Simulation summary

[r2SCAN+rVV10] glassy Hf2Si2O5N2, reaction Si-O + H2 → Si-H + H-O of one molecule with one Si-O bond, at one 1.59 Å bond picked as typical, with the attacked Si bonded to 2 O and 2 N, and the leaving O to 1 Si and 1 Hf at an angle of 171° to the bond (remark: this method missed its lab check on reaction energies; a learned potential made the glass; the search is unsure in glasses with a metal; the attacked bond doesn't fully break): reaction Gibbs energy at 25 °C and 1 bar partial pressure of each gas = 1.84 eV, reaction Gibbs energy at 400 °C and 1 bar partial pressure of each gas = 2.33 eV, reaction Gibbs energy at 900 °C and 1 bar partial pressure of each gas = 2.99 eV
[r2SCAN+rVV10] β-Si3N4(0001) with a mixed termination of 6.0 NH and 6.0 F per nm², etch step (*N)2(*NH)SiF + HF(g) + HF(g) → (*N)(*NH)SiF2 + *NH + HF(g) (HF breaking the Si-N back bond (to *N), with a second HF as the proton's relay), 1.50 nm² cell (remark: the product has a lower form): change in supercell dipole along the outward surface normal, from the pre-reaction surface to the post-reaction surface free of gaseous products = 0.01 e Å
[r2SCAN+rVV10] ScF3(100) slab at its fivefold-coordinated site, ligand transfer F* + Al(CH3)3 → CH3* + AlF(CH3)2, which hands CH3 to a top Sc atom (originally bonded to 5 F; already with 1 CH3 in place of as many F), 1.62 nm² cell (remark: not checked against measurements): pre-reaction adsorption energy, negative for a bound state = -1.94 eV, energy change of reaction, separated reactants to products after desorption = 1.35 eV, energy of the adsorbed product state with respect to the separated reactants = -0.86 eV, desorption energy of the gaseous reaction product = 2.22 eV
[PBE0-D3(BJ)/SMD//B3LYP-D4] the aqueous oxidation of the Ge-Ge bond of Ge(GeH3)3-GeH3 (a cluster model of germanium) by H2O2 with HCl, 3 further explicit waters, etchant at 1 mol/L, its parts already together, one-step oxidation (remark: this method missed its lab check; the change with temperature is unreliable; ωB97M-V's barriers for Ge and SiGe are far above those from measured etch rates): log₁₀(k_TST/s⁻¹) per bond (80 °C, [preassociated etchant] = 1 M) = -7.6
[r2SCAN] non-crystalline InGaZnO4, Ga atom (bonded to 4 O; 3.99 Å from the defect) at interstitial H (charge -1; as H on metal; nearest metals In at 1.8 Å, In at 2.2 Å, Zn at 2.4 Å, Ga at 3.1 Å and Ga at 3.3 Å) (remark: such values missed their lab check; a learned potential made the glass; usually not the lowest form at this charge; includes a lasting rearrangement of the glass): quadrupole interaction constant C_Q of the ⁷¹Ga nucleus = -17.7 MHz, η (EFG) = 0.77
[HSE06 + one-dimensional multiphonon theory] wurtzite ZnO, F-vacancy pair (F_O–V_Zn), net spin 2 μB at charge +1 and 1 μB at charge 0 (remark: the carrier changes its orbital on the way; such values missed their lab check badly, and real capture can be far faster): hole capture cross section by direct multiphonon emission at 300 K for the defect in charge state 0 = 7e-15 cm², hole capture cross section by direct multiphonon emission at 150 K for the defect in charge state 0 = 1e-14 cm², hole capture cross section by direct multiphonon emission at 450 K for the defect in charge state 0 = 5.6e-15 cm², direct multiphonon rate coefficient for hole capture at T = 300 K into the defect with initial charge q = 0 = 6.2e-08 cm³/s, Ea of the hole-capture cross-section σp(T) around 300 K (initial charge state q = 0) = -0.01 eV
[harmonic transition-state theory on rev-vdW-DF2] decomposition of surface-bound CH3CH(CH3)OH to surface-bound CH3CH(CH3)O and H on Ru(0001) with 2.9 coadsorbed CH2CHCH2 per nm², 1.02 nm² cell (remark: this method missed its lab check on clean surfaces' barriers; any barrier to entering the layer is left out; may be too fast, as any rise to the separated fragments isn't counted): decadic logarithm of the reactive sticking coefficient at 300 °C in the absence of blocking by the layer = -0.7
[r2SCAN on HSE06 geometries] 4H-SiC, C-C pair (C_Si–C_i), 4H polytype, charge -1, spin 1/2, on the quasi-cubic site of Si, about Cs symmetry, nucleus: C with 1 C at 1.51 Å and 3 Si at 1.83 to 1.94 Å, 1.51 Å from the atom with the most spin (remark: in a test radical the isotropic part was over 25% off the all-electron value): isotropic ¹³C hyperfine coupling constant = -21.3 MHz, ¹³C anisotropic hyperfine parameter b (A∥ = a + 2b) = 2.50 MHz
[r2SCAN] ordered ZnSe0.25S0.75 (P-43m), Ni at an interstitial site (Ni_i), an ordered alloy: Q_Bader(Ni), q = +2 = 0.78 e, Q_Bader(Ni), q = +1 = 0.45 e, Q_Bader(Ni), q = 0 = 0.15 e
[DD-PBE0 on HSE06 geometries] ordered Hf0.5Zr0.5O2 (Pc), Pt replacing Hf (Pt_Hf), polar orthorhombic phase, Hf and Zr in alternate (001) planes, charge +1, spin 1/2, about C1 symmetry, nucleus: O with 1 Pt at 1.92 Å, 1 Zr at 2.38 Å and 1 Hf at 2.43 Å, with the most spin: Fermi contact hyperfine coupling a_iso of ¹⁷O = -41.3 MHz, ¹⁷O anisotropic HFCC A_aniso (A∥ = A_iso + 2A_aniso) = -89.1 MHz, nuclear quadrupole coupling constant of ¹⁷O = 9.26 MHz, atomic spin population (Voronoi partitioning) = 0.571 electrons
[r2SCAN] bixbyite Dy2O3, Ag at an interstitial site (Ag_i) (remark: the guest may have taken a host atom's site; this charge state isn't settled): nearest-neighbor Ag-O distance (charge state -2) = 2.45 Å
[RPBE ΔSCF on r2SCAN+rVV10 geometries] bare Cu(111) slab, N atom (bonded to 2 C and Sn; one of 2 alike) of intact adsorbed Sn(NMe2)4, coverage 0.67 per nm² (remark: not checked against measurements; partly dissociated, with a bond stretched by over 18%; at best metastable, as a reacted form is lower): N 1s BE shift vs. N bonded to 2 C and Sn in Sn(NMe2)4(g) (WF of adsorbate-free surface added) = -1.46 eV
[ωB97X-D3(BJ)] the reactant complex of the gas-phase protolysis RhCl(PF3)2 + CH3CH(CH3)OH → Rh(CH3CH(CH3)O)(PF3)2 + HCl, singlet: length of the Rh–Cl bond that is cleaved in the reaction = 2.33 Å, Mayer bond order of the Rh–Cl bond broken in the reaction = 0.72, length of the H–O bond that is cleaved in the reaction = 0.98 Å, Mayer bond order of the H–O bond broken in the reaction = 0.90, rhodium–oxygen distance for the bond that the reaction forms = 2.15 Å, MBO of the Rh–O bond that forms in the reaction = 0.32
[rev-vdW-DF2] solid Cr(C10H10)(CO)3 (C10H10 has SMILES CC1=Cc2ccccc2C1), molecular crystal, space group P212121, 4 formula units per primitive cell (remark: this method missed its lab check on differences between like compounds; melting and decomposition are ignored; this method overstates metal-organics' vapor pressures, on average over tenfold; this functional's sublimation energies depend on the pseudopotentials): log10 of the 25 °C saturation vapor pressure in Pa = -3.1, log10 of the 75 °C saturation vapor pressure in Pa = -0.3, log10 of the 125 °C saturation vapor pressure in Pa = 1.9, log10 of the 175 °C saturation vapor pressure in Pa = 3.5, T_subl at p_sat = 1 Torr = 406 K
[r2SCAN] non-crystalline In–Ga–Zn oxide with [In]:[Ga]:[Zn] = 1:1:2, O atom (bonded to 1 Ga and 3 Zn; 3.73 Å from the defect) at an O vacancy with one H 4.8 Å away (charge -1; as H on metal; the missing O was bonded to 1 In and 2 Zn; the metals nearest to the vacant site are In at 1.4 Å, Zn at 2.0 Å, Zn at 2.5 Å, Zn at 3.1 Å and Zn at 3.3 Å) (remark: not checked against measurements; a learned potential made the glass; metals trap two of the electrons, and in HSE06 such forms are almost never as stable as charge +1; without the cell's charged background, about 0.2 eV higher per unit of positive charge; with the core hole its sign may differ): initial-state O 1s core-level binding energy shift relative to the O average in the defect-free film = 0.21 eV, initial-state O 1s core-level shift (CLS) from the same atom's binding energy in the pristine structure = 0.01 eV
[PBEsol at r2SCAN's lattice] cubic GaAs, vacancy-H pair (V_Ga–H_i), charge -2, C3v symmetry, local vibrational mode: the 2nd highest of 2, a bend or wag of H across its bond to As, 2-fold degenerate: harmonic wavenumber for a supercell of 64 lattice sites with single-k-point sampling = 510 cm-1
[ωB97M-V/SMD//B3LYP-D4] aqueous oxidation of the Ge-H bond of Ge(GeH3)3-H (a cluster model of germanium) by peracetic acid with HF, 3 further explicit waters, etchant at 1 mol/L, its parts already together, one-step oxidation (remark: this method missed its lab check): Gibbs free energy of the reactant complex relative to the separated reactants at 25 °C = 17.8 kJ mol⁻¹, Gibbs energy ΔG of the post-reactive complex relative to the reactants at infinite separation (25 °C) = -338.9 kJ mol⁻¹
[r2SCAN] zinc-blende ZnSe (F-43m), Cl on Se's site next to N on Se's site, charge 0, Cs symmetry, local vibrational mode: the 3rd highest of 4, mainly a stretch of Zn-N: proportion of the vibrational mode's kinetic energy localised on the nitrogen of the defect = 0.91, kinetic energy fraction of the mode localized on a Zn neighbor at 1.99 Å from the defect N = 0.06, angle of the mode eigenvector to a ⟨111⟩ axis at the defect's nitrogen atom = 8 deg
[optB86b-vdW on r2SCAN geometries] molybdenum phosphide MoP (P-6m2), Bi replacing P (Bi_P), rich limits set by the pure elements or spontaneous vacancies, ignoring other compounds (remark: not checked against measurements): solution energy of Bi under Mo-rich conditions, relative to bulk Bi = 3.15 eV, solution energy of Bi under P-rich conditions, relative to bulk Bi = 4.52 eV
[HSE06] polar orthorhombic HfO2 (Pca2_1), Al-Ta pair (Al_Hf–Ta_Hf), charge -1, spin 1/2, about C1 symmetry, nucleus: O with 1 Ta at 2.11 Å and 3 Hf at 2.12 to 2.26 Å, 2.11 Å from the atom with the most spin (remark: the electron may be partly the host's own): Fermi contact hyperfine coupling a_iso of ¹⁷O = 1.29 MHz, ¹⁷O anisotropic HFCC A_aniso (A∥ = A_iso + 2A_aniso) = -3.67 MHz, atomic spin population (Voronoi partitioning) = 0.042 electrons, PAW-sphere p spin population of the atom = 0.006 electrons
[G0W0@ωB97X-D3(BJ)//ωB97X-D3(BJ)] gaseous CoOBr, name: bromooxocobalt (remark: not checked against measurements): ionization energy of occupied level 13, counted from the highest, degenerate levels grouped = 16.3 eV, ionization energy of occupied level 14, counted from the highest, degenerate levels grouped = 23.8 eV, ionization energy of occupied level 15, counted from the highest, degenerate levels grouped = 27.8 eV, ionization energy of occupied level 16, counted from the highest, degenerate levels grouped = 30.2 eV
[r2SCAN] alpha-quartz SiO2 (P3221), interstitial F, net spin 0 μB at charge +1 and 1 μB at charge 0, in a metastable form at charge 0 (remark: the same atoms are lower as another defect): configuration-coordinate difference ΔQ between the q = +1 and q = 0 equilibrium geometries = 3.15 amu^½ Å, max. atomic displacement, +1/0 = 0.33 Å
[r2SCAN+rVV10] bare iridium (111) substrate, band of the C-C stretch of CH bonded to two C and Ru (the higher in wavenumber of 2 such; 2 modes per cell) at the reacting site after the step RuCp2 → Ru(C5H5)* + C5H5*, 1.0 nm² cell (remark: not checked against measurements; the product may have lower forms): IIR per cell (E ⊥ surface) = 0.3 km/mol
[r2SCAN] lead-doped SiGe (F-43m) with a dopant concentration of 3.7×10²⁰ atoms/cm³ (1.56% of the germanium replaced), ordered alloy, periodic array of neutral dopants, at the undoped r2SCAN lattice, no spin-orbit coupling (remark: the same calculation in HSE06 missed its lab check): calculated doping-induced change in the separation of the host-like conduction and valence band edges = -0.027 eV
[PW6B95-D3(BJ)//ωB97X-D3(BJ)] encounter complex of MoF5 and (CH3)3CNH2 in the gas-phase protolysis yielding Mo((CH3)3CNH)F4 and HF, doublet (remark: not checked against measurements): enthalpy change from the free reactants at 298 K = -150.1 kJ mol⁻¹
[r2SCAN with HSE06 band edges] cubic La2O3, B replacing O (B_O) (remark: r2SCAN misplaces the host's 4f levels; an unsure finite-size correction; the host's gap may be too narrow): ε(5+/4+) − Ev = 2.45 eV, Ec − ε(5+/4+) = 2.47 eV
[PBEsol ΔSCF on HSE06 geometries] non-crystalline HfO2 layer over a non-crystalline In2O3 underlayer, Hf atom (bonded to 5 O at 2.01 to 2.19 Å and 1 F at 2.11 Å; bonded to the added F; 5.7 Å into the amorphous HfO2 from the other interface) at an O vacancy with added F (charge +1; 5.5 Å into the amorphous HfO2 from the interface) in a stack (remark: atoms' shifts narrowly missed their lab check; one small model of the interface; the frozen core made Hf's shifts 21% too large in test molecules): defect-induced shift in the Hf 4f binding energy of the same atom = 0.67 eV, ΔEB^initial(Hf 4f) vs. the same atom without the defect = 0.70 eV, screening part of the defect-induced Hf 4f core-level shift (same atom, with vs. without the defect) = -0.03 eV
[HISS] BN (F-43m), vanadium replacing B, net spin 0 μB at charge +2 and 1 μB at charge +1 (remark: this method missed its lab check): ε(2+/+) − Ev = 0.27 eV, Ec − ε(2+/+) = 6.38 eV
[r2SCAN+rVV10//rev-vdW-DF2] decomposition of SiH2Cl2* to SiH2Cl* + Cl* over silicon-terminated TaSi2(10-12) with preadsorbed iodine (6.5 atoms/nm²), 1.53 nm² cell (remark: the same calculation in rev-vdW-DF2 missed its lab check on clean surfaces' barriers; the surface itself rearranges; an adsorbed state may be short-lived; the layer rearranges into a higher form than its reference, and a lower one may exist; the search may have missed a lower arrangement of the layer): reverse activation barrier from the separately adsorbed products = 0.87 eV
[rev-vdW-DF2] SiCl2I(a) → SiCl2(a) + I(a) on CoSi2(110)-Co/Si (remark: this method missed its lab check): forward barrier Ea,fwd, referenced to the adsorbed reactant = 0.06 eV
[RPBE] ruthenium silicide RuSi (Pm-3m), under a constant hydrostatic pressure of 8 GPa, in tension along [111], other stresses relaxed, stress and strain counted from the hydrostatic state (remark: past the first instability in r2SCAN): tensile stress (true) at 10% extension = 16.9 GPa, tensile stress (true) at 12.5% extension = 19.0 GPa, tensile stress (true) at 15% extension = 20.5 GPa, tensile stress (true) at 17.5% extension = 21.3 GPa, tensile stress (true) at 20% extension = 21.8 GPa, tensile stress (true) at 22.5% extension = 22.1 GPa
[r2SCAN on HSE06 geometries] wurtzite AlN, Fe replacing Al (Fe_Al), charge 0, spin 5/2, about C3v symmetry, nucleus: Al with 4 N at 1.89 to 1.90 Å, 4.97 Å from the atom with the most spin: aluminum-27 nuclear quadrupole coupling eQV_zz/h = 1.85 MHz, atomic spin population (Voronoi partitioning) = 0.001 electrons